formula, symmetry, case, method, remark, density of states within about 0.4 eV of the Fermi level [states/eV per atom]
α-Sn, "Fd-3m, no. 227", "substitutional rhenium, 1 out of 32", r2SCAN, doubtful, 0.228
SrCaGaSi, #38, "Sc_Ca, 1/7 substitution", vdW-DF2, -, 0.426
Ti6RuAlC4, P-6m2, "neutral Ti vacancy (site 3 of 3), 48-atom cell", HSE06, -, 0.308
TaWS3Se, #1, "P_Se (next to 2 Ta and 1 W), 1/4 substitution", HSE06+D3(BJ), -, 0.294
Hf2CN, #160, "Si_C, 1/7 substitution", HSE06, -, 0.251
Ti2S3, R-3, "Cl substituting for S, 1 in 18", HSE06, -, 0.347
V3Mo2Ru, #123, -, optB88-vdW, -, 0.723
padmaite (PdBiSe), -, "neutral H_i, 24-atom simulation cell", optB88-vdW, -, 0.395